PBEsol ΔSCF on r2SCAN+rVV10 geometries predicts that a C atom (in C4H12NO3Si; bonded to 3 H and Si) of the adsorbed product of the step O-SiMe2(NMe2)* + O3 → O-SiMe(NMe2)(OOOMe)* (earlier: SiMe2(NMe2)2 binds at O-H and loses NMe2 as HNMe2) on silanol-terminated SiO₂ (α-cristobalite, (101) face) with 4.9 single ≡Si–OH sites per nm² (surface coverage 0.61 nm⁻²) (remark: not checked against measurements; the product may have lower forms) has a carbon 1s core-level shift (CLS) vs. the C atom with 3 H and one Si as nearest neighbours in the free SiMe2(NMe2)2 molecule of 0.20 eV.